Calculations on CCHC(C)CHCCHC* → CCHC(C)CHC* + CHC* on Ru(10-11) with r²SCAN+rVV10//rev-vdW-DF2 (remark: not checked against measurements) yield a reaction energy with each species adsorbed separately of -0.25 eV.